Sr2PdZn2P3 (P63/mmc); r²SCAN; Im ε$_{inter}$ at ħω = 3 eV: 12; Im ε$_{inter}$ at ħω = 5 eV: 9.0
Ba$_4$Sr (#87); r²SCAN; saturation magnetization: 0.004 T; spin polarization of the density of states at the Fermi level: 51 %
AgCrSe$_2$ (#164); r²SCAN; magnetic moment at the Cr site: 2.99 μ_B; magnetic moment at the Se site: -0.10 μ_B [lab value: AgCrSe2 (R3m): ordered moment = 2.7 μB (for Cr, neutron diffraction)]
C$_8$H$_7$ClFNO (#9); r2SCAN+rVV10; C44: 5.7 GPa; C55: 6.6 GPa; C66: 12.9 GPa; C15: 1.4 GPa; C25: 2.0 GPa; C35: 5.0 GPa
YPd4Sn3 (Pm); r²SCAN; L* value: 80; CIELAB red-green coordinate a*: 2; b* value: 8; C*: 9
Au(AsF$_6$)F (#74); r²SCAN; asymptotic Curie temperature: -157 K
MnRhTiO$_6$ (#163); r2SCAN+U; C11: 380 GPa; C12: 149 GPa; C13: 155 GPa; C33: 295 GPa; C44: 157 GPa; C15: -20.1 GPa
ZnV3O8 (Cm); r2SCAN+U; Zn 3d electron count per atom (filled states): 9.9; mean energy of the filled zinc 3d states measured from the valence band edge: -5.06 eV; V 3d electron count per atom (filled states): 2.9; mean energy of the filled vanadium 3d states measured from the valence band edge: -4.50 eV; O 2p electron count per atom (filled states): 4.9; mean energy of the filled oxygen 2p states measured from the valence band edge: -3.88 eV
Cs$_3$La(N$_3$)$_6$ (#2); r²SCAN; valence-band separation E$_{v1}$ − E$_{v2}$: 0.01 eV
RbGeSbTe$_3$ (#11); r2SCAN+rVV10; calculated direct gap E$_g$,dir with spin-orbit coupling included: 0.94 eV
InTiSe$_2$ (#187); r²SCAN; closest Ti–Se contact distance: 2.56 Å; closest In–Se contact distance: 2.97 Å
C$_{11}$H$_{16}$ClN$_3$O$_6$S$_2$ (#2); r2SCAN+rVV10 shifted to the HSE06 gap; long-wavelength index of refraction: 1.72; ε$_∞$: 2.95; refractive index at 589 nm: 1.76; long-wavelength Δn: 0.246; Δn(589 nm): 0.294; Abbe number V$_d$: 24
LiYOTe (#129); r²SCAN; electric field gradient (EFG) V$_{zz}$ at oxygen nuclei: -0.05 ×10²¹ V/m²; (V$_{xx}$ − V$_{yy}$)/V$_{zz}$ at the O site: 0.00; magnitude of the O quadrupole coupling constant: 0.031 MHz; highest O NQR frequency: 0.009 MHz; electric field gradient (EFG) V$_{zz}$ at tellurium nuclei: 3.62 ×10²¹ V/m²; (V$_{xx}$ − V$_{yy}$)/V$_{zz}$ at the Te site: 0.00
ScPt$_2$Al$_2$ (#11); r²SCAN; Im ε$_{inter}$ at ħω = 3 eV: 11; Im ε$_{inter}$ at ħω = 5 eV: 11
RbGeF$_5$ (#123); r²SCAN; electron effective mass in the ab plane: 0.75 m_e; electron mass parallel to the c-axis: 0.56 m_e
Li$_3$PaHf$_2$Se$_6$ (#12); r²SCAN; magnitude of m$_s$(Pa) with SOC: 0.88 μ_B; magnitude of m$_s$(Hf) with SOC: 0.34 μ_B
ZnInGa$_2$ (#11); r²SCAN; mean Bader charge on zinc atoms: -0.14 e; mean Bader charge on indium atoms: 0.27 e; mean Bader charge on gallium atoms: -0.06 e
MgNi6Ge6 (P6/mmm); r²SCAN; shear modulus of elasticity: 59.0 GPa; Young modulus: 156 GPa; ν: 0.33; ρ: 7.86 g/cm3; bulk modulus (K): 148 GPa; Ranganathan–Ostoja-Starzewski anisotropy index: 0.52
WFePt$_6$ (#12); r²SCAN; magnitude of m$_s$(Fe) with SOC: 3.52 μ_B; total spin magnetization with SOC: 4.23 μB per formula unit
HfZr$_5$In$_2$ (#55); r²SCAN; calculated E$_{gap}$: 0.00 eV
GdNi$_4$P$_2$ (#136); r²SCAN; average volume of gadolinium atoms by Bader partitioning: 14.9 Å3; average volume of nickel atoms by Bader partitioning: 11.2 Å3; average volume of phosphorus atoms by Bader partitioning: 15.2 Å3
MgNiTiO(PO$_4$)$_2$ (#62); r2SCAN+U shifted to the HSE06 gap; real part of the refractive index for E ∥ a at 589 nm: 1.83; refractive index for 589 nm light polarised parallel to the b-axis: 1.78; index of refraction along c at a wavelength of 589 nm: 1.82
C$_6$H$_{10}$Cl$_2$N$_4$ (#14); r2SCAN+rVV10; conduction-band density-of-states effective mass: 3.4 m_e; N$_C$ (300 K): 1.6e+20 cm^-3; energy difference between the first and second conduction bands: 0.00 eV; hole effective mass: 2.9 m_e; hole DOS effective mass: 3.0 m_e; valence band effective density of states N$_v$ at room temperature: 1.3e+20 cm^-3
Pd$_2$Pt$_5$Ag (#55); r²SCAN; average imaginary part of the interband relative permittivity (800–2500 nm): 72
CH$_8$BLiN$_2$O (#15); r2SCAN+rVV10; average volume of lithium atoms by Bader partitioning: 3.2 Å3; average volume of boron atoms by Bader partitioning: 3.8 Å3; average volume of carbon atoms by Bader partitioning: 3.9 Å3; average volume of oxygen atoms by Bader partitioning: 17.1 Å3; average volume of nitrogen atoms by Bader partitioning: 16.6 Å3; average volume of hydrogen atoms by Bader partitioning: 7.1 Å3
Cs$_3$NaAu$_2$As$_2$ (#6); r2SCAN+rVV10; calculated smallest direct gap: 1.08 eV; calculated band-gap energy (incl. SOC): 0.94 eV
Ba$_2$BiZnO$_6$ (#225); r²SCAN; bulk modulus: 109 GPa
La$_4$CoZn (#11); r²SCAN; calculated E$_{gap}$: 0.00 eV
LiMnTiF$_6$ (#150); r2SCAN+U; C11: 113 GPa; C12: 60.9 GPa; C13: 66.7 GPa; C33: 119 GPa; C44: 46.7 GPa; C14: 7.1 GPa
HfNb$_2$In (#44); r²SCAN; electric field gradient (EFG) V$_{zz}$ at hafnium nuclei: 14.2 ×10²¹ V/m²; (V$_{xx}$ − V$_{yy}$)/V$_{zz}$ at the Hf site: 0.74; magnitude of the Hf quadrupole coupling constant: 1153 MHz; highest Hf NQR frequency: 233 MHz; electric field gradient (EFG) V$_{zz}$ at indium nuclei: -6.13 ×10²¹ V/m²; (V$_{xx}$ − V$_{yy}$)/V$_{zz}$ at the In site: 0.39
RhPdAgIn (#216); r²SCAN; mean Bader charge on rhodium atoms: -0.40 e; mean Bader charge on palladium atoms: -0.35 e; mean Bader charge on silver atoms: 0.02 e; mean Bader charge on indium atoms: 0.72 e
Sn$_4$Sb$_3$Se (#65); r2SCAN+rVV10; Sn 5s electron count per atom (filled states): 1.6; Sn 5s-band center vs. E$_F$ (occupied states): -6.77 eV; Sn 5p electron count per atom (filled states): 2.2; Sb 5s electron count per atom (filled states): 1.6; Sb 5s-band center vs. E$_F$ (occupied states): -9.30 eV; Sb 5p electron count per atom (filled states): 3.4